Simulation summary

Calculations on orthorhombic ThH2Po (Pmmn) with r2SCAN shifted to the HSE06 gap yield a RI at 589 nm (along a) of 4.31, a n_b(589 nm) of 4.53 and a refractive index n_c at 589 nm of 5.65.

Calculations on BaSbSe2F (P4/nmm) with r2SCAN+rVV10 shifted to the HSE06 gap yield an ordinary-ray index of refraction at a wavelength of 589 nm of 2.97 and a refractive index n_c at 589 nm of 2.83.

Calculations on monoclinic C14H19BO4 (P21) with r2SCAN+rVV10 shifted to the HSE06 gap yield a principal index of refraction at λ = 589 nm with vibration direction 37° from c of 1.60, a n_b(589 nm) of 1.69 and a refractive index at 589 nm for light polarized at 14° to a of 1.75.

Calculations on CaSc2MoO6 (P1) with r2SCAN+U shifted to the HSE06 gap yield a refractive index at 589 nm for light polarized at 63° to a of 2.13, a principal index of refraction at λ = 589 nm with vibration direction 25° from c of 2.26 and a refractive index for 589 nm light polarised at an angle of 27° to the b-axis of 2.29.

Calculations on monoclinic BaCuRuF7 (Cc) with r2SCAN shifted to the HSE06 gap yield a principal index of refraction at λ = 589 nm with vibration direction 6° from c of 1.77, a n_b(589 nm) of 1.80 and a refractive index at 589 nm nearly normal to the bc plane of 2.04.

With r2SCAN shifted to the HSE06 gap, we obtain for T′-La2CuO4 (I4/mmm) an ordinary-ray index of refraction at a wavelength of 589 nm of 2.68 and a refractive index n_c at 589 nm of 2.02.

With r2SCAN shifted to the HSE06 gap, we obtain for monoclinic SrCu2GeS4 (C2) a principal index of refraction at λ = 589 nm with vibration direction 53° from c of 2.41, a refractive index at 589 nm for light polarized at 11° to a of 2.68 and a n_b(589 nm) of 2.78.

Calculations on orthorhombic BaTm2NiO5 (Immm) with r2SCAN+U shifted to the HSE06 gap yield a RI at 589 nm (along a) of 2.05, a n_b(589 nm) of 2.03 and a refractive index n_c at 589 nm of 2.07.

With r2SCAN+rVV10 shifted to the HSE06 gap, we obtain for orthorhombic Ba3SiO (Imma) a RI at 589 nm (along a) of 2.93, a n_b(589 nm) of 3.30 and a refractive index n_c at 589 nm of 3.71.

Calculations on trigonal PbThI6 (P-31c) with r2SCAN shifted to the HSE06 gap + SOC yield an ordinary-ray index of refraction at a wavelength of 589 nm of 2.63 and a refractive index n_c at 589 nm of 2.67.

With r2SCAN shifted to the HSE06 gap, we obtain for Ba2PdPtO6 (P-3m1) an ordinary-ray index of refraction at a wavelength of 589 nm of 2.30 and a refractive index n_c at 589 nm of 2.61.

With r2SCAN shifted to the HSE06 gap, we obtain for Li6OsO6 (R-3) an ordinary-ray index of refraction at a wavelength of 589 nm of 1.15 and a refractive index n_c at 589 nm of 1.71.

Calculations on orthorhombic KTl2ZnF5 (Immm) with r2SCAN shifted to the HSE06 gap yield a RI at 589 nm (along a) of 1.84, a n_b(589 nm) of 1.82 and a refractive index n_c at 589 nm of 1.78.

Calculations on monoclinic BaCa4Te5 (C2/m) with r2SCAN shifted to the HSE06 gap + SOC yield a n_b(589 nm) of 2.62, a refractive index at 589 nm for light polarized at 54° to a of 2.62 and a principal index of refraction at λ = 589 nm with vibration direction 25° from c of 2.63.

Calculations on orthorhombic Ca3BiO3Cl3 (Pnma) with r2SCAN shifted to the HSE06 gap yield a RI at 589 nm (along a) of 1.91, a n_b(589 nm) of 1.91 and a refractive index n_c at 589 nm of 1.89.

Calculations on triclinic C14H17BF2N4 (P-1) with r2SCAN+rVV10 shifted to the HSE06 gap yield a principal index of refraction at λ = 589 nm with vibration direction 21° from c of 0.00, a refractive index at 589 nm for light polarized at 17° to a of 1.50 and a refractive index for 589 nm light polarised at an angle of 34° to the b-axis of 1.83.

Calculations on Ba3As2 (I-42d) with r2SCAN+rVV10 shifted to the HSE06 gap yield an ordinary-ray index of refraction at a wavelength of 589 nm of 3.61 and a refractive index n_c at 589 nm of 3.64.

With r2SCAN+rVV10 shifted to the HSE06 gap, we obtain for monoclinic Cs3KTl2Br6 (C2/m) a refractive index at 589 nm normal to the ab plane of 1.83, a n_b(589 nm) of 1.84 and a RI at 589 nm (along a) of 1.84.

Experimentally, LaPO4 (monazite, P21/c) has a refractive index of 1.787 (at 589 nm, middle principal value) and a refractive index of 1.84 (at 589 nm, greatest principal value). With r2SCAN shifted to the HSE06 gap, we obtain for orthorhombic LaPO4 (Cmcm) a RI at 589 nm (along a) of 1.68, a n_b(589 nm) of 1.74 and a refractive index n_c at 589 nm of 1.69.

Calculations on rhombohedral MgMn3Cl8 (R-3m) with r2SCAN+U+rVV10 shifted to the HSE06 gap yield an ordinary-ray index of refraction at a wavelength of 589 nm of 1.83 and a refractive index n_c at 589 nm of 1.79.

With r2SCAN shifted to the HSE06 gap, we obtain for monoclinic Ca2SnMoO6 (P21/c) a principal index of refraction at λ = 589 nm with vibration direction 6° from c of 1.64, a refractive index at 589 nm nearly normal to the bc plane of 2.23 and a n_b(589 nm) of 2.64.

Calculations on BaAsH (P21/m) with r2SCAN+rVV10 shifted to the HSE06 gap yield a principal index of refraction at λ = 589 nm with vibration direction 38° from c of 2.81, a refractive index at 589 nm for light polarized at 31° to a of 2.88 and a n_b(589 nm) of 2.90.

With r2SCAN+U shifted to the HSE06 gap, we obtain for O3-LiCrO2 an ordinary-ray index of refraction at a wavelength of 589 nm of 2.11 and a refractive index n_c at 589 nm of 1.95.

Calculations on orthorhombic ZnCoCl4 (C2221) with r2SCAN+U+rVV10 shifted to the HSE06 gap yield a RI at 589 nm (along a) of 1.78, a n_b(589 nm) of 1.78 and a refractive index n_c at 589 nm of 1.80.